Computed values

[r2SCAN+rVV10//rev-vdW-DF2] reaction TiBr4* → TiBr3* + Br* on Al-terminated γ-TiAl(110) precovered with 3.7 CH3CH(CH2)CH3 per nm², cell cross-section 1.37 nm^2 (remark: the same calculation in rev-vdW-DF2 missed its lab check on clean surfaces' barriers; the surface itself rearranges; the layer rearranges into a higher form than its reference, and a lower one may exist; may include a further rebuilding of the surface; getting through the layer probably has a higher barrier; no saddle, as the path falls straight to the products; the slab's lower magnetic state isn't used): apparent barrier along the proposed path, referenced to the gas-phase reactant = -0.43 eV
[DD-PBE0 on HSE06 geometries] monoclinic HfO2 [P21/c], C on O's site next to Ta on Hf's site, charge -2, spin 1/2, on the O site with 4 Hf at a mean 2.20 Å, about C1 symmetry, nucleus: C with 1 Ta at 2.03 Å and 3 Hf at 2.14 to 2.19 Å, part of the defect, 2.03 Å from the atom with the most spin: A_iso(¹³C) = -13.0 MHz, b(¹³C) (where A∥ = a + 2b) = 2.79 MHz, ∫(ρ↑ − ρ↓) dV over the atom's Voronoi cell = 0.014 electrons
[ωB97X-D3(BJ)] gaseous YCl3(thf), name: trichloro(tetrahydrofuran)yttrium: zero-point energy EZP = 3.345 eV
[DFT-HSE06] bilayer of a-Al₂O₃ on top of a-SiO₂, Al atom (bonded to 3 O at 1.74 to 1.89 Å and 1 Al at 2.67 Å; 1.4 Å from the defect's centre; at the interface) at an O vacancy (charge 0; 0.5 Å into the amorphous Al2O3 from the interface) in a stack (remark: one small model of the interface): net charge on Al from ground-state IAO population analysis = 0.90 e
[TASK on r2SCAN+rVV10 geometries] a shorted capacitor of wurtzite Al0.67Sc0.33N (0001) between Ti-ended TiN(111) electrodes, 8 cation planes thick, ordered alloy with zigzag chains of the rarer cation, rock-salt TiN strained to fit the film, single domain, with Y in place of all the outermost cations at its top interface (remark: not checked against measurements; the electrode is strained by up to 5.6%; an interface reacted; carriers spilled into the film in r2SCAN+rVV10, so barriers and fields reflect a pinned band edge, not the interface; such voltages were far off in lab checks, mostly with the wrong sign): built-in potential difference at zero D field (electron SBH, top minus bottom) = -1.21 V
[DFT-r2SCAN] amorphous indium gallium zinc oxide with an atomic ratio of In:Ga:Zn = 3:2:1, O atom (of a hydroxyl; neighbours In at 2.17 Å (which has 6 O), In at 2.19 Å (6 O), In at 2.34 Å (5 O); H at 0.992 Å; 0.99 Å from the defect) at interstitial H (charge -1; as a hydroxyl; nearest metals In at 2.5 Å, In at 2.6 Å, Ga at 2.6 Å, In at 2.6 Å and In at 2.8 Å) (remark: not checked against measurements; a learned potential made the glass; it may ionize in a larger cell; metals trap two of the electrons, and in HSE06 such forms are almost never as stable as charge +1; without the cell's charged background, about 0.2 eV higher per unit of positive charge; with the core hole its sign may differ): ΔEB(O 1s, initial state) with respect to the pristine-film O average = 0.63 eV, initial-state ΔBE(O 1s) vs. the same atom without the defect = 0.67 eV
[r2SCAN+rVV10//rev-vdW-DF2] reaction SiCH3* → CH3* + Si* on Mo/Si-terminated tetragonal MoSi2(110) (remark: the same calculation in rev-vdW-DF2 missed its lab check): transition-state energy relative to the adsorbed reactant = 1.22 eV
[PBEsol on HSE06 geometries] alpha-aluminium oxide [R3̄c], Ir in an interstitial position (Irᵢ), charge +2, spin 1/2, about Ci symmetry, nucleus: Al with 6 O at 1.78 to 2.15 Å, 2.29 Å from the atom with the most spin, mean of 2 alike: ²⁷Al quadrupolar coupling constant = -4.97 MHz, ∫(ρ↑ − ρ↓) dV over the atom's Voronoi cell = -0.001 electrons
[LAK on r2SCAN geometries] amorphous Ga-Zn oxide (Ga:Zn = 2:1), O atom (bonded to 2 Ga and 2 Zn at 1.89 to 2.05 Å), defect-free, quenched sample 8 (remark: such values missed their lab check; a learned potential made the glass): nuclear quadrupole coupling constant C_Q of ¹⁷O = -2.65 MHz
[harmonic transition-state theory on r2SCAN+rVV10//rev-vdW-DF2] adsorbed CHCC → adsorbed CCC + adsorbed H on θ-CuAl₂(101) with Al/Cu termination (remark: the same calculation in rev-vdW-DF2 missed its lab check on barriers; the surface itself rearranges): decadic logarithm of the forward rate coefficient in s⁻¹ at 200 °C = -3.6, decadic logarithm of the forward rate coefficient in s⁻¹ at 300 °C = -0.6, decadic logarithm of the forward rate coefficient in s⁻¹ at 400 °C = 1.4, log10 of the reverse rate constant in s⁻¹ at 300 °C, per site at unit coverages = 4.0
[ωB97M-V//ωB97X-D3(BJ)] gaseous As(SMe)3, name: tris(methanethiolato)arsine (remark: not checked against measurements): vertical IE = 8.46 eV, AIE = 8.10 eV, adiabatic electron affinity EA_ad = 0.41 eV, vertical photodetachment energy of the anion = 1.68 eV
[harmonic transition-state theory on optB88-vdW//rev-vdW-DF2] Si₃H₈* → SiH₃SiH₂SiH₂* + H* on I-precovered, Si-terminated TaSi₂(101̄2) (6.5 I/nm²), cell cross-section 1.53 nm^2 (remark: the same calculation in rev-vdW-DF2 missed its lab check on clean surfaces' barriers; the surface itself rearranges; an adsorbed state may be short-lived; the search may have missed a lower arrangement of the layer; the barrier may be far too high, as the top wasn't joined to the reactant; no saddle, as the path falls straight to the products; further bonds break past the saddle): log10 of the reverse rate constant in s⁻¹ at 300 °C, per site at unit coverages = 4.3
[DFT-r2SCAN] amorphous In-Ga-Zn oxide (In:Ga:Zn = 10:1:1), Zn atom (bonded to 4 O; 2.15 Å from the defect) at an O vacancy holding two H (charge 0; as two H on metals; the missing O was bonded to 2 Ga and 1 Zn; nearest metals Ga at 1.6 Å, Ga at 2.1 Å, Zn at 2.1 Å, Ga at 3.2 Å and In at 3.5 Å) (remark: not checked against measurements; a learned potential made the glass; includes a lasting rearrangement of the glass; with the core hole its sign may differ): ΔEB(Zn 1s, initial state) with respect to the pristine-film Zn average = 0.31 eV, initial-state ΔBE(Zn 1s) vs. the same atom without the defect = 0.26 eV
[binary-encounter-Bethe (BEB) theory on G0W0 levels//ωB97X-D3(BJ)] gaseous GeH(OH)2, name: hydridodihydroxogermanium (remark: not checked against measurements): electron-impact TICS at 10 eV = 0.116 Å², electron-impact TICS at 12 eV = 0.313 Å², electron-impact TICS at 15 eV = 1.09 Å², electron-impact TICS at 20 eV = 2.72 Å², electron-impact TICS at 30 eV = 5.13 Å², electron-impact TICS at 50 eV = 7.21 Å²
[B3LYP-D4/C-PCM] the aqueous oxidation of the Si-Si bond of Si(SiH3)F2-SiH3 (a cluster model of silicon) by HO2⁻, 4 further explicit waters, etchant at 1 mol/L, multistep oxidation (remark: this method missed its lab check; a deeper minimum may come first, from which it would be higher): rise in G at 25 °C evaluated between the same two points as the ωB97M-V barrier = 22.4 kJ mol⁻¹
[binary-encounter-Bethe (BEB) theory on Hartree-Fock orbitals with an ωB97M-V threshold] gaseous ZnMePh, name: methyl(phenyl)zinc (remark: this method missed its lab check): maximum total electron-impact ionization cross section = 18.4 Å²